An In atom (neighbours O at 2.07, 2.22, 2.24 and 2.29 Å; H at 1.78 Å; nearest metal In at 3.29 Å; 1.78 Å from the defect) at an O vacancy holding two H (charge +2; as one H on metal and a hydroxyl; the missing O was bonded to 3 In and 1 Zn; nearest metals In at 2.0 Å, Zn at 2.3 Å, In at 2.4 Å, In at 2.8 Å and Zn at 2.8 Å) in amorphous phase of In-Ga-Zn-O with 2:1:3 cation stoichiometry was studied in LAK on r2SCAN geometries (remark: such values missed their lab check, which had only other elements; a learned potential made the glass), where its quadrupole coupling C_Q of ¹¹⁵In equals -446 MHz and its field-gradient asymmetry η equals 0.41. Within r2SCAN, the recoil ejection of Cl from the surface of OH-bearing amorphous InGaZnO4 in reconstructed form, with HCl added at 1.7 per nm² (outermost Cl coordinated to 1 Ga of the surface, kicked straight out along the normal, lateral cell area 1.16 nm², 0 K) (remark: a learned potential made the glass; on a coarse k-mesh that may miss the band edges) is found to have a computed band gap of the slab (before the kick) of 1.79 eV. Within HSE06 on r2SCAN geometries, a Ga atom (neighbours O at 1.86, 1.88, 1.92, 2.01, 2.12 and 2.17 Å; nearest metal Ga at 2.93 Å; 3.55 Å from the defect) at interstitial H (charge +1; as a hydroxyl; nearest metals Ga at 2.4 Å, Ga at 2.5 Å, Zn at 2.5 Å, Ga at 2.6 Å and Ga at 3.4 Å) in amorphous Ga-Zn oxide (Ga:Zn = 2:1) (remark: such values missed their lab check; a learned potential made the glass; includes a lasting rearrangement of the glass) is found to have a quadrupole coupling C_Q of ⁷¹Ga of 29.5 MHz and a field-gradient asymmetry η of 0.62. Within HSE06, the aluminum–aluminum complex (Al_Si–Al_Si) in sinoite (disilicon dinitride oxide) (charge -1, spin 1/2, about C1 symmetry, nucleus: Al with 1 O at 1.70 Å and 3 N at 1.81 to 1.87 Å, part of the defect, 1.87 Å from the atom with the most spin) (remark: the isotropic part lacks core polarization) is found to have a principal ²⁷Al hyperfine value (smallest in size) of -21.6 MHz, a principal ²⁷Al hyperfine value (middle in size) of -22.9 MHz and a principal ²⁷Al hyperfine value (largest in size) of -23.4 MHz. Within rev-vdW-DF2, the surface step Ni(CH2CHCH2)2(ads) → Ni(CH2CHCH2)(ads) + CH2CHCH2(ads) on Al/Ni-terminated NiAl(110) with a preadsorbed CH2CHCH2 coverage of 2.1 nm⁻² (supercell area of 0.94 nm²) (remark: this method missed its lab check on clean surfaces' barriers) is found to have an activation barrier from the adsorbed reactant of 0.36 eV, an energy of the transition state relative to the gas-phase reactant of -0.43 eV and an energy of the transition state less that on the clean surface, both relative to the gas of 0.41 eV. A W atom (bonded to 1 H at 1.79 Å, 1 O at 2.27 Å and 7 W at 2.64 to 3.28 Å; bonded to the added H; in the electrode's outer plane that the polarization points towards) at interstitial H (1.4 Å outside the electrode's outer plane that the polarization points towards) in a stack of W(001)/orthorhombic Hf0.5Zr0.5O2/W(001) stack was studied in LAK ΔSCF on r2SCAN geometries (remark: atoms' shifts narrowly missed their lab check; one small model of the interface), where its core-level W 4f binding-energy shift (relative to the same atom without the defect) equals 0.14 eV. Within r2SCAN+rVV10, the SnS-type monolayer SnGeTe2 with Ge and Te in the upper half and Sn and Te in the lower half (in a form that is relaxed from a start with the two planes slid opposite ways, and the metals close together between the chalcogens, on the polar form's lattice) (remark: not checked against measurements) is found to have an energy relative to the polar form of -0.48 meV per 4-atom cell. Within PBEsol, t-phase HfO2 (P42/nmc) with 6.25% Lu (cation-site basis) and 1.56% compensating O vacancies (O-site basis) (Hf30Lu2O63 SQS supercell, one configuration, matched to the polar phase's (111) plane at +2% biaxial strain, own lowest-energy orientation) (remark: the same calculation in r2SCAN+rVV10 missed its lab check; the tetragonal cell is distorted, and is tetragonal only on average) is found to have an energy relative to the polar Pca21 film of 15.3 meV per formula unit. Within PBEsol, the band of the symmetric Si-O stretch of O bonded to two Si (mixed with the symmetric Si-O stretch of O bonded to C and Si; skeletal bend at Si bonded to four O; one mode per cell) at the reacting site after the step O-H* + Si(nPr)(OMe)3 → O-Si(OMe)3* + C3H8 on α-cristobalite SiO2(101) with a single-silanol density of 4.9 nm⁻² (1.6 nm² surface cell) (remark: such values missed their lab check in r2SCAN+rVV10; the product may have lower forms) is found to have a harmonic wavenumber of 768 cm-1. Within B3LYP-D4/C-PCM, the first intermediate in the aqueous cleavage of the Si-N bond of Si(NH2)F2-NHSiH3 (a cluster model of silicon nitride) by OH⁻ with N(CH3)4⁺ (3 further explicit waters, etchant at 1 mol/L, its parts already together, associative path; at this point: adduct) is found to have a Si-N distance (bond to the leaving group) of 1.737 Å, a Si-O distance (new bond) of 1.695 Å and an angle between the new bond and the bond to the leaving group of 119 degrees. the product complex of the gas-phase ligand exchange MoCp2Cl2 + Si2H6 → MoHCp2Cl + SiH3SiH2Cl (in the singlet electronic state) was studied in ωB97M-V//ωB97X-D3(BJ) (remark: not checked against measurements), where its enthalpy at 298 K relative to the separated reactants equals -69.6 kJ/mol. Within CCSD(T)//ωB97X-D3(BJ), the gas-phase dissociation ZnCpCl → ZnCp + Cl (remark: not checked against measurements) is found to have a bond dissociation energy at 0 K of 4.41 eV. Within harmonic transition-state theory on r2SCAN+rVV10//rev-vdW-DF2, the reaction HI* → H* + I* on Ru(0001) precovered with 1.3 dmbd per nm² (1.59 nm² cell, dmbd: 2,3-dimethylbutadiene) (remark: the same calculation in rev-vdW-DF2 missed its lab check on clean surfaces' barriers) is found to have a log10 of the forward rate constant in s⁻¹ (200 °C) of 11.3, a log10 of the forward rate constant in s⁻¹ (300 °C) of 11.6, a log10 of the forward rate constant in s⁻¹ (400 °C) of 11.8 and a log10 of the backward rate constant in s⁻¹ (300 °C, per site at unit coverages) of -9.8. Me-amd* + BH2* formation from BH2N(C(CH3)(NCH3))(CH3)* on a (111)-oriented Cu surface (Me-amd: N,N'-dimethylacetamidinate) was studied in harmonic transition-state theory on rev-vdW-DF2 (remark: this method missed its lab check on barriers; a lower, chelated state may have been missed), where its log10 of the forward rate constant in s⁻¹ (200 °C) equals 2.0, its log10 of the forward rate constant in s⁻¹ (300 °C) equals 4.1 and its log10 of the forward rate constant in s⁻¹ (400 °C) equals 5.5. An O atom (bonded to 1 Ga and 2 Zn; 3.42 Å from the defect) at interstitial H (charge -1; as a hydroxyl; nearest metals Zn at 2.4 Å, Ga at 2.6 Å, Zn at 2.6 Å, Ga at 2.6 Å and Zn at 3.0 Å) in Ga-Zn-O in the amorphous phase (Ga:Zn at. ratio 1:2) was studied in r2SCAN (remark: not checked against measurements; a learned potential made the glass; metals trap two of the electrons, and in HSE06 such forms are almost never as stable as charge +1; without the cell's charged background, about 0.2 eV higher per unit of positive charge; with the core hole its sign may differ), where its initial-state O 1s binding-energy shift (relative to its element's mean in the defect-free film) equals -0.15 eV and its initial-state O 1s binding-energy shift (relative to the same atom without the defect) equals -0.12 eV. Within PBEsol on rescaled r2SCAN geometries, (111) cleavage with Au replacing Rh atoms at the fracture plane in rhodium (Rh) (No. 225) (Au coverage 4.0 atoms nm⁻² or 1 per 4 primitive 1×1 cells, no net cell charge, cleavage through a 2.19 Å interlayer gap) (remark: the same calculation in r2SCAN missed its lab check; may be of another magnetic state) is found to have a change in the relaxed work of separation per Au atom (its segregation energy from the crystal to the new surface, negative if it embrittles) of -1.08 eV and a relative change in the relaxed work of separation (from the pure crystal's) of -14.3 %. Within r2SCAN, an O atom (bonded to 1 In and 2 Ga; 3.59 Å from the defect) at an O vacancy (charge 0; the missing O was bonded to 2 In and 1 Ga; nearest metals In at 1.6 Å, Ga at 1.8 Å, In at 2.7 Å, Ga at 3.0 Å and Ga at 3.3 Å) in In-Ga-O in the amorphous phase (In:Ga at. ratio 1:2) (remark: such values missed their lab check; a learned potential made the glass) is found to have a quadrupole coupling C_Q of ¹⁷O of -3.35 MHz and a field-gradient asymmetry η of 0.81. An In atom (bonded to 5 O; 3.88 Å from the defect) at an O vacancy holding one H (charge +1; as H on metal; the missing O was bonded to 3 In and 1 Zn; nearest metals In at 2.2 Å, In at 2.3 Å, Zn at 2.5 Å, In at 2.6 Å and Ga at 3.3 Å) in amorphous phase of In-Ga-Zn-O with 4:1:1 cation stoichiometry was studied in LAK on r2SCAN geometries (remark: such values missed their lab check, which had only other elements; a learned potential made the glass), where its quadrupole coupling C_Q of ¹¹⁵In equals -167 MHz. Within r2SCAN+rVV10 + harmonic transition-state theory on rescaled r2SCAN geometries and vibrations, O migration by the interstitial mechanism in ZrSi2 (Cmcm) (in the fastest direction, along [100], under 1 bar of O2, as if the solution stayed dilute and no compound formed) (remark: not checked against measurements; an unconverged hop may be higher; beyond the dilute limit, so only a formal value) is found to have a log10 of the permeability in atoms/(m s) (100 °C) of 27.5, a log10 of the permeability in atoms/(m s) (400 °C) of 23.1 and a log10 of the permeability in atoms/(m s) (800 °C) of 21.2. Within HSE06 ΔSCF on r2SCAN+rVV10 geometries, a C atom (in C2H5O; bonded to 2 H, O and C) of the adsorbed product of the step OH* + EtOH → OEt* + H2O on hydroxylated rutile SnO2(110) (OH_t 4.7 nm⁻², OH_br 4.7 nm⁻²) (surface coverage 0.78 nm⁻²) (remark: not checked against measurements; the product may have lower forms) is found to have a core-level C 1s binding-energy shift (relative to C bonded to 2 H, O and C in gaseous EtOH) of -1.32 eV. A ruthenium substitutional on zinc (Ru_Zn) in zinc oxide (ZnO) (charge 0, spin 2, about Cs symmetry, nucleus: Zn with 4 O at 1.96 to 1.97 Å, 3.15 Å from the atom with the most spin, mean of 2 alike) was studied in HSE06 (remark: the isotropic part lacks core polarization), where its isotropic ⁶⁷Zn hyperfine coupling a equals -0.98 MHz and its axial ⁶⁷Zn hyperfine coupling b (A∥ = a + 2b) equals -0.22 MHz. Within PBEsol on HSE06 geometries, a silver substitutional on indium (Ag_In) in bixbyite indium oxide (charge +1, spin 1/2, on the In site with 6 O at a mean 2.18 Å, about Ci symmetry, nucleus: In with 6 O at 2.12 to 2.26 Å, 3.34 Å from the atom with the most spin, mean of 2 alike) (remark: the isotropic part lacks core polarization) is found to have an isotropic ¹¹⁵In hyperfine coupling a of -13.0 MHz and an axial ¹¹⁵In hyperfine coupling b (A∥ = a + 2b) of 0.05 MHz. Within harmonic transition-state theory on rev-vdW-DF2, CH3OH* → CH2OH* + H* on Mo(110), 1.1 C6H5CH3 per nm² precoverage (supercell area of 1.75 nm²) (remark: this method missed its lab check on clean surfaces' barriers; any barrier to entering the layer is left out) is found to have a log10 of the reaction probability per collision from the gas (300 °C, if the layer doesn't block it) of -2.7. Within PBEsol on r2SCAN geometries, nickel diffusing by the vacancy mechanism in palladium silicide (Pd2Si) (No. 189) (substitutional on the Pd site, paired with V_Pd) (remark: not checked against measurements; activation energies built on it missed their lab check) is found to have a migration barrier (along [001]) of 1.37 eV, a upper bound on the migration barrier (in all three dimensions) of 1.57 eV and a top of the highest hop in which the guest moves (above the lowest guest-vacancy pair) of 1.12 eV. polar orthorhombic (Pca21) HfO2 with Ba on 6.25% of the cation sites and Ta on 12.5% of the cation sites (stress-free, one quasi-random Hf26Ta4Ba2O64 cell) was studied in r2SCAN, where its mean static permittivity (at fixed strain) equals 25.2, its static permittivity along the long axis a (at fixed strain) equals 22.3, its static permittivity along b (at fixed strain) equals 28.0 and its static permittivity along the polar axis c (at fixed strain) equals 25.4. the third transition state in the aqueous cleavage of the Si-Sb bond of SiH2(OH)-SbH2 (a cluster model of antimony-doped silicon) by acid hydrolysis with H3O⁺ (3 further explicit waters, etchant at 1 mol/L, associative path; at this point: Si-Sb breaks and H transfer) was studied in B3LYP-D4/C-PCM, where its Si-Sb distance (bond to the leaving group) equals 2.898 Å and its magnitude of the imaginary frequency equals 153 cm-1. Within LAK on r2SCAN geometries, a Ga atom (neighbours O at 1.83, 1.85, 1.86 and 1.88 Å; nearest metal Ga at 3.02 Å; 4.72 Å from the defect) at an O vacancy holding one H (charge 0; as H on metal; the missing O was bonded to 2 Ga and 2 Zn; nearest metals Zn at 1.8 Å, Ga at 2.1 Å, Zn at 2.6 Å, Ga at 2.8 Å and Zn at 3.1 Å) in amorphous Ga-Zn oxide (Ga:Zn = 1:1) (remark: not checked against measurements; a learned potential made the glass; it may ionize in a larger cell; the isotropic part lacks core polarization; this form is never the stable one in HSE06) is found to have an isotropic ⁶⁹Ga hyperfine coupling of 89.0 MHz, a principal ⁶⁹Ga hyperfine value (smallest in size) of 87.0 MHz, a principal ⁶⁹Ga hyperfine value (middle in size) of 88.0 MHz and a principal ⁶⁹Ga hyperfine value (largest in size) of 92.0 MHz. Within r2SCAN, Mg on Ga's site next to Si on Ga's site in wurtzite GaN (P63mc) (charge 0, C1 symmetry, local vibrational mode: the 4th highest of 9, mainly a stretch of N-Si) (remark: may lie within the host's longitudinal optical band) is found to have a share of the mode's kinetic energy (on an N 1.79 Å from the defect's Si) of 0.45 and a share of the mode's kinetic energy (on the defect's Si) of 0.17. Within HISS + one-dimensional multiphonon theory with HSE06 coupling, Co on Ti's site in tetragonal SrTiO3 (I4/mcm) (net spin 3 μB at charge 0 and 4 μB at charge -1, in a metastable form at charge 0) (remark: depends on the cell's size; may include a distortion of the host itself; such values missed their lab check badly, and real capture can be far faster) is found to have a direct multiphonon capture cross-section at 300 K (electron capture at charge 0) of 2.6e-23 cm². A Si atom (in C5H16NSi2; bonded to N and 3 C) of reacted SiMe3(NHSiMe3) (split into C5H16NSi2 (on N and Si) and CH3 (on Si)) on bare β-Si3N4(0001) (coverage 0.67 per nm²) was studied in HSE06 ΔSCF on r2SCAN+rVV10 geometries (remark: not checked against measurements; the surface is metastable, as it has a lower form; other products may be lower), where its core-level Si 2p3/2 binding-energy shift (relative to Si bonded to N and 3 C in gaseous SiMe3(NHSiMe3)) equals 1.18 eV. Within HSE06 ΔSCF on r2SCAN+rVV10 geometries, a C atom (in C10H24N3W; bonded to 3 H and N; one of 2 alike) of the adsorbed product of the step O-H* + W(NtBu)2(NMe2)2 → O-W(NtBu)2(NMe2)* + HNMe2 on hydroxylated m-HfO2(-111) with terminal and bridging OH coverages of 2.3 and 2.3 nm⁻² (surface coverage 0.76 nm⁻²) (remark: its lab check passed, but had no case like this; the product may have lower forms) is found to have a core-level C 1s binding energy (from the vacuum level of the adsorbate-free surface, calibrated to one measured line) of 290.05 eV. Within r2SCAN+rVV10, the reaction Fe* + Hhfac(g) → Fe(hfac)* + H* (on O) at a top Fe atom (originally bonded to 5 O) on bare alpha-Fe2O3(01-12) (1.35 nm² supercell) (remark: not checked against measurements) is found to have a reaction energy of the ligand's uptake of -2.47 eV.